| Crystal | Space group | Case | Theory | Remark | Result |
|---|---|---|---|---|---|
| Al2BP3 | P3m1 | +3% uniaxial strain along [0001], other dimensions held | hybrid DFT (HSE06) | - | calculated smallest direct gap 2.138 eV |
| MgB2C2 | Pnnm | +1.8% shear strain between [010] and [001] | DFT (r2SCAN) | - | static dielectric constant 12.0 |
| BaMgNa2V2O8 | P-3 | - | DFT-PBEsol | doubtful | electron effective mass 4.00 electron masses |
| Ir3Mo | P63/mmc | -1.2% biaxial strain in the (11-20) plane | MS2 | - | density of states within about 0.2 eV of the Fermi level 0.570 states/eV per atom |
| AgCu2Sn | P4mm | - | PET-OMat-S (machine-learned potential) | - | lowest optical phonon at the zone centre (negative if imaginary) 60.54 cm⁻¹ |
| Sn6AuNi5 | R-3 | -1.5% biaxial strain in the (0001) plane | DFT (r2SCAN) | - | lowest optical phonon at the zone centre (negative if imaginary) 68.55 cm⁻¹ |
| RhRbSe2 | R3m | - | DFT-PBEsol | without LO-TO splitting | highest zone-center phonon 234 cm⁻¹ |
| AlGa2P3 | I-4m2 | +3% biaxial strain in the (001) plane | DFT (LDA) | - | calculated band gap 1.12 eV |
| BaRbSb | P4/nmm | - | DFT-PBEsol | - | lowest optical phonon at the zone centre (negative if imaginary) 42.59 cm⁻¹ |
| TiSiC2 | P-4m2 | at 5 GPa | DFT-PBEsol | - | volume 11.3 Å³ per atom |
| Ca4As2BrI | R-3m | - | SevenNet-0 (machine-learned potential) | without LO-TO splitting | highest zone-center phonon 215 cm⁻¹ |
| Al3GaS2Te4 | P1 | - | DFT (r2SCAN) | - | density 4.075 g/cm³; lattice constant a 7.026 Å; lattice constant b 7.027 Å; lattice constant c 7.223 Å; mean distance from Al to its nearest neighbour 2.199 Å |
| BiGaO3 | Cm | at 6 GPa | r²SCAN+D3(BJ)-ATM | - | static dielectric constant 77.2 |
| GaIn2Cd3Sb3S3 | Cm | - | DFT (r2SCAN) | - | density 5.188 g/cm³; mean distance to the nearest neighbour 2.548 Å; lattice constant a 7.592 Å; lattice constant b 13.16 Å; lattice constant c 7.476 Å; β of the conventional cell 109.7 ° |
| RbKAuSb | P21/m | - | DFT-PBEsol | - | volume 34.5 Å³ per atom |
| SrInF5 | P-1 | - | evGW0@PBEsol | - | calculated band gap 7.77 eV |
| MnCd2I5Cl | Cm | +1.5% uniaxial strain along [100] | r²SCAN+rVV10 | - | calculated band gap 2.16 eV |
| MoGe | Pm-3m | - | DFT (LDA) | - | volume 14.4 Å³ per atom |
| MgCdSSe | P3m1 | - | r²SCAN+D3(BJ) | - | formation energy -1.17 eV per atom |
| Ni2ScB2 | C2/c | on the lattice of YNi2B2 | hybrid DFT (HSE06) | - | calculated band gap 0.00 eV |
| RbHS | Cmcm | at 3 GPa, started as Cmcm | BEEF-vdW | - | volume 22.9 Å³ per atom |
| GaInBa6O10 | I-42m | +3% biaxial strain in the (001) plane | DFT (r2SCAN) | without LO-TO splitting | highest zone-center phonon 622 cm⁻¹ |
| TaNb3B3C | Cm | - | DFT (r2SCAN) | - | volume 11.1 Å³ per atom |
| Y4P3Sb | Cmmm | on the lattice of Y4As3Sb | DFT (r2SCAN) | - | density of states within about 0.2 eV of the Fermi level 0.079 states/eV per atom |